crystal, space group, case, method, remark, result
MgMn4O8, C2, "S substituting for O (site 4 of 4), 1 in 16", PBEsol+DMFT, -, maximum long-time d-shell magnetic moment in the paramagnetic phase 3.898 μ_B; largest instantaneous d-shell magnetic moment 3.978 μ_B
HCrO2, "Cc, monoclinic", "neutral vacancy on the O sublattice (V_{O}) (site 2 of 2), 32-site supercell", PBEsol+DMFT, -, maximum long-time d-shell magnetic moment in the paramagnetic phase 3.743 μ_B; largest instantaneous d-shell magnetic moment 3.830 μ_B
MnGa2O4 (manganese gallate), "I-4, tetragonal", "neutral vacancy on the O sublattice (V_{O}), 35-site supercell", PBEsol+DMFT, -, maximum long-time d-shell magnetic moment in the paramagnetic phase 4.844 μ_B; largest instantaneous d-shell magnetic moment 4.860 μ_B
tetragonal CuSrO2, -, "Y replacing Sr (Y_{Sr}), substitution level 1/8", PBEsol+DMFT, -, maximum long-time d-shell magnetic moment in the paramagnetic phase 0.101 μ_B; largest instantaneous d-shell magnetic moment 0.688 μ_B
Pt2VSe4Te2, "C2/m, monoclinic", "neutral Cu interstitial (Cu_{i}), 27-site supercell", PBEsol+DMFT, -, maximum long-time d-shell magnetic moment in the paramagnetic phase 2.116 μ_B; largest instantaneous d-shell magnetic moment 2.541 μ_B
Fe4HfGe2, "P4_2/mnm, tetragonal", "neutral vacancy on the Ge sublattice (V_{Ge}), 28-site supercell", PBEsol+DMFT, -, maximum long-time d-shell magnetic moment in the paramagnetic phase 1.741 μ_B; largest instantaneous d-shell magnetic moment 2.352 μ_B
Al2MnV, "P4/mmm, tetragonal", -, PBEsol+DMFT, -, maximum long-time d-shell magnetic moment in the paramagnetic phase 2.715 μ_B; largest instantaneous d-shell magnetic moment 3.063 μ_B
Y2Cu2O5, C2/m, "(100) surface, 5.7 Å film", PBEsol+DMFT, -, maximum long-time d-shell magnetic moment in the paramagnetic phase 0.708 μ_B; largest instantaneous d-shell magnetic moment 0.897 μ_B
IrRhCoAl3, P4mm, "(110) surface, 4.2 Å film", PBEsol+DMFT, -, maximum long-time d-shell magnetic moment in the paramagnetic phase 0.880 μ_B; largest instantaneous d-shell magnetic moment 1.532 μ_B; mass enhancement m*/m 2.346
CrInO3, "Pnma, orthorhombic", "(100) surface, slab thickness = 8.0 Å", PBEsol+DMFT, not the ground state, maximum long-time d-shell magnetic moment in the paramagnetic phase 2.906 μ_B; largest instantaneous d-shell magnetic moment 3.047 μ_B
LaHfCo10, Pmmm, -, PBEsol+DMFT, -, maximum long-time d-shell magnetic moment in the paramagnetic phase 0.917 μ_B; largest instantaneous d-shell magnetic moment 1.658 μ_B
VHf3O8, "C2/m, monoclinic", -, PBEsol+DMFT, -, maximum long-time d-shell magnetic moment in the paramagnetic phase 1.007 μ_B; largest instantaneous d-shell magnetic moment 1.524 μ_B
VTiZr2S8, "P-3m1, trigonal", "Cl replacing S (Cl_{S}) (site 1 of 4), substitution level 1/24", PBEsol+DMFT, "doubtful: the cells may differ in a second way, such as a distortion that only some of them made, so their differences needn't come from the stated change", maximum long-time d-shell magnetic moment in the paramagnetic phase 1.062 μ_B; largest instantaneous d-shell magnetic moment 2.038 μ_B
Cu2MnGaSe4, I-42m, "neutral Ga-on-Mn antisite, 32-atom cell", PBEsol+DMFT, -, maximum long-time d-shell magnetic moment in the paramagnetic phase 4.383 μ_B; largest instantaneous d-shell magnetic moment 4.441 μ_B
Mn3Ge, "R-3m, rhombohedral", -, PBEsol+DMFT, -, maximum long-time d-shell magnetic moment in the paramagnetic phase 2.821 μ_B; largest instantaneous d-shell magnetic moment 3.190 μ_B
BeMnTe2, "Cm, monoclinic", -, PBEsol+DMFT, not the ground state, maximum long-time d-shell magnetic moment in the paramagnetic phase 4.833 μ_B; largest instantaneous d-shell magnetic moment 4.851 μ_B
TiSn3S7Se, R3m, -, PBEsol+DMFT, -, maximum long-time d-shell magnetic moment in the paramagnetic phase 0.051 μ_B; largest instantaneous d-shell magnetic moment 1.389 μ_B
ordered Cu2Zn0.5Cd0.5O4, "F-43m, cubic", -, PBEsol+DMFT, -, maximum long-time d-shell magnetic moment in the paramagnetic phase 1.634 μ_B; largest instantaneous d-shell magnetic moment 1.714 μ_B
CuAgCs2Cl6, "I4/mmm, tetragonal", -, PBEsol+DMFT, -, maximum long-time d-shell magnetic moment in the paramagnetic phase 0.008 μ_B; largest instantaneous d-shell magnetic moment 0.312 μ_B; mass enhancement m*/m 1.001
Zn3AuPt2Y3, "P31m, trigonal", "Ni replacing Pt (Ni_{Pt}), substitution level 1/6", PBEsol+DMFT, -, maximum long-time d-shell magnetic moment in the paramagnetic phase 0.043 μ_B; largest instantaneous d-shell magnetic moment 0.974 μ_B
GaCr3Zn2Se8, "R-3m, rhombohedral", "neutral vacancy on the Se sublattice (V_{Se}) (next to 2 Cr, 1 Ga and 1 Zn), 28-site supercell", PBEsol+DMFT, not the ground state, maximum long-time d-shell magnetic moment in the paramagnetic phase 3.984 μ_B; largest instantaneous d-shell magnetic moment 4.088 μ_B
Co4YBaP4, "P4/mmm, tetragonal", -, PBEsol+DMFT, -, maximum long-time d-shell magnetic moment in the paramagnetic phase 0.240 μ_B; largest instantaneous d-shell magnetic moment 1.386 μ_B; mass enhancement m*/m 1.401
CuNiSc, "I4mm, tetragonal", "(110) surface, slab thickness = 9.0 Å", PBEsol+DMFT, -, maximum long-time d-shell magnetic moment in the paramagnetic phase 0.072 μ_B; largest instantaneous d-shell magnetic moment 0.983 μ_B; mass enhancement m*/m 1.115
CoAsS, Pmn21, "Cl substituting for S, 1 in 8", PBEsol+DMFT, -, maximum long-time d-shell magnetic moment in the paramagnetic phase 0.167 μ_B; largest instantaneous d-shell magnetic moment 1.348 μ_B
Al3Co, "P-3m1, trigonal", "neutral vacancy on the Co sublattice (V_{Co}), 36-site supercell", PBEsol+DMFT, -, maximum long-time d-shell magnetic moment in the paramagnetic phase 0.320 μ_B; largest instantaneous d-shell magnetic moment 1.384 μ_B
NiSiP2, P3m1, "(11-20) surface, 6.9 Å film", PBEsol+DMFT, -, maximum long-time d-shell magnetic moment in the paramagnetic phase 0.101 μ_B; largest instantaneous d-shell magnetic moment 1.027 μ_B; mass enhancement m*/m 1.160
NbZr4C5, "R-3m, rhombohedral", "N replacing C (N_{C}) (site 1 of 3), doped with 2.86% nitrogen", PBEsol+DMFT, -, maximum long-time d-shell magnetic moment in the paramagnetic phase 0.098 μ_B; largest instantaneous d-shell magnetic moment 1.647 μ_B
NiNb2As, "P2_1/m, monoclinic", -, PBEsol+DMFT, -, maximum long-time d-shell magnetic moment in the paramagnetic phase 0.091 μ_B; largest instantaneous d-shell magnetic moment 1.733 μ_B; mass enhancement m*/m 1.197
Heusler AlTiZr2, -, "Sc replacing Zr (Sc_{Zr}), substitution level 1/16", PBEsol+DMFT, -, maximum long-time d-shell magnetic moment in the paramagnetic phase 1.327 μ_B; largest instantaneous d-shell magnetic moment 1.985 μ_B
tau-manganese aluminum, "P4/mmm, tetragonal", "Co replacing Mn (Co_{Mn}), substitution level 1/16", PBEsol+DMFT, -, maximum long-time d-shell magnetic moment in the paramagnetic phase 2.643 μ_B; largest instantaneous d-shell magnetic moment 3.010 μ_B
CuAu-type PtNi, -, -, PBEsol+DMFT, -, maximum long-time d-shell magnetic moment in the paramagnetic phase 0.309 μ_B; largest instantaneous d-shell magnetic moment 1.063 μ_B; mass enhancement m*/m 1.604
Hf2Cr2C3, "C2/m, monoclinic", -, PBEsol+DMFT, -, maximum long-time d-shell magnetic moment in the paramagnetic phase 0.310 μ_B; largest instantaneous d-shell magnetic moment 1.891 μ_B; mass enhancement m*/m 1.266